First-principles data

Formula; Space group; System; Functional; Remark; Result
Hf3NbN4; I4/mmm; -; HSE12s; -; near-Fermi-level density of states (DOS, window half-width ≈ 0.2 eV) 0.328 states/eV per atom
CuInAl3GaO8; R3m; -; PET-MAD-S 1.6 (machine-learned potential); -; volume per atom 10 Å3/atom
Al2GaBAs4; No. 25; -; DFT-HSE06; -; volume per atom 20 Å3/atom
Mg2CdHgZnTe5; No. 8; -; DFT-PBEsol; -; "density ρ 5.431 g cm⁻³; ⟨dNN⟩ 2.729 Å; unit cell dimension a 14.95 Å; b lattice parameter 4.515 Å; c 11.07 Å; angle β between the conventional lattice vectors a and c 119.4 °"
Mn-Ru-Ga compound MnRu3Ga2; No. 164; constrained to the MnNi3Ga2 lattice; DFT-HSE06; -; calculated band-gap energy 0.0 eV
rhombohedral potassium niobate; -; -; r2SCANh; -; calculated lowest direct band-gap energy E_dir 4.475 eV
Ti-Pt-Zn compound Ti4PtZn; No. 65; -; DFT-PBEsol; -; K0 150 GPa
hafnium titanium nitride HfTiN2; No. 141; -; DFT-r2SCAN; -; volume per atom 11 Å3/atom
SrBi2TiO6; R3; at 4 GPa; DFT-r2SCAN; -; "unit cell dimension a 5.869 Å; c 14.28 Å; density ρ 7.596 g cm⁻³; ⟨dNN⟩ 2.076 Å; average Ti-site bond length (6 nearest neighbors) 1.999 Å"
molybdenum nickel germanide MoNiGe; No. 187; -; DFT-r2SCAN; -; volume per atom 13 Å3/atom
Mg2Pb3S3Se2; R-3m; +1% biaxial strain in the (10-10) plane; DFT-HSE06; -; volume per atom 24 Å3/atom
GeSiO4; Cmmm; at 6 GPa; DFT-r2SCAN; -; volume per atom 8 Å3/atom
SrCuTeF; No. 129; uniaxial strain ε = -1.2% along [100]; r2SCAN+SOC; -; calculated lowest direct band-gap energy E_dir 1.717 eV
Hf4CN3; No. 65; constrained to the Ti4CN3 lattice; DFT-HSE06; -; near-Fermi-level density of states (DOS, window half-width ≈ 0.2 eV) 0.182 states/eV per atom
InGa2BSb3P; No. 8; -1% (010) biaxial strain; DFT-r2SCAN; -; volume per atom 25 Å3/atom
Ba-La-Cd-Zn compound BaLaCd2Zn2; No. 164; -; optB88-vdW; -; calculated band-gap energy 0.0 eV
B2NP; No. 122; -; PET-MAD-S 1.6 (machine-learned potential); -; "C44 253.5 GPa; ν (Hill average) 0.143; Vickers hardness predicted by an empirical model 33.63 GPa; vL (polycrystal) 12.91 km s⁻¹; S-wave velocity of the polycrystalline material 8.334 km s⁻¹; Debye temperature from elastic constants 1328 K"
hafnium ruthenium copper silicide HfRuCuSi2; No. 119; +2.25% (001) biaxial strain; DFT-r2SCAN; -; calculated band-gap energy 0.0 eV
yttrium indium selenide YInSe3; No. 62; -; MACE-MPA-0 (machine-learned potential); without LO-TO splitting; maximum zone-center phonon frequency (no LO-TO splitting) 186 cm-1
Ga4Al3NAs6; No. 160; -; DFT-r2SCAN; without LO-TO splitting; maximum zone-center phonon frequency (no LO-TO splitting) 595 cm-1
calcium nickel platinum nitride Ca2NiPtN; No. 123; -; DFT-r2SCAN; -; "C33 312.4 GPa; C44 35.07 GPa; orientationally averaged unscreened plasma frequency 3.538 eV; intraband plasma frequency ωp (E ∥ ab) 1.259 eV; Drude plasma energy ħω_p along the c axis 5.863 eV; mean ρ0 × λ over crystal directions 20.82 10⁻¹⁶ Ω m²"
Sr4TeSe3; No. 47; -; r2SCAN+D3(BJ); doubtful; electron effective mass 0.38 m₀
Pt8Ag; I4/mmm; on the lattice of Pt8Cu; EAM (force field); -; minimum optical phonon frequency ω_min at the Γ point (imaginary modes negative) 90.46 cm-1
SrCaSc2As2O2; No. 6; -; DFT-PBEsol; doubtful: it relaxed to a cell whose proportions differ from the given one's by over 8%; volume per atom 21 Å3/atom
Mo2ZrCN2; No. 156; -; PET-MAD-S 1.6 (machine-learned potential); -; "Voigt–Reuss–Hill shear modulus 67.47 GPa; isotropic Young's modulus in the Voigt–Reuss–Hill (VRH) scheme 186.4 GPa; C11 379.5 GPa; C12 183.3 GPa; C13 220.4 GPa; C33 347.9 GPa"
Mg2SSe; No. 166; -; MACE-MPA-0 (machine-learned potential); -; volume per atom 19 Å3/atom
copper yttrium aluminum oxide Cu3YAl2O6; No. 12; -; MACE-MPA-0 (machine-learned potential); -; "Voigt–Reuss–Hill shear modulus 60.00 GPa; isotropic Young's modulus in the Voigt–Reuss–Hill (VRH) scheme 157.5 GPa; highest Γ-point phonon frequency of the simulation cell 709.9 cm-1; ν (Hill average) 0.312; vL (polycrystal) 6.628 km s⁻¹; S-wave velocity of the polycrystalline material 3.464 km s⁻¹"
MgAu5As; P4/mmm; -; vdW-DF-C09; doubtful; near-Fermi-level density of states (DOS, window half-width ≈ 0.2 eV) 0.308 states/eV per atom
zirconium titanium nitride ZrTiN2; No. 123; -; PBEsol+DMFT; -; "max. long-lived d moment (PM state) 0.146 μ_B; largest instantaneous d-shell moment m_inst 1.451 μ_B; ratio of the quasiparticle effective mass to the band mass 1.191"
Sc3CuO; Pm-3m; -; SevenNet-l3i5 (machine-learned potential); -; K0 89 GPa
Nb-W compound NbW2; No. 67; -; HSE03+SOC; -; near-Fermi-level density of states (DOS, window half-width ≈ 0.2 eV) 0.421 states/eV per atom
francium palladium hydride Fr2PdH6; No. 225; at 4 GPa; DFT-r2SCAN; without LO-TO splitting; maximum zone-center phonon frequency (no LO-TO splitting) 2004 cm-1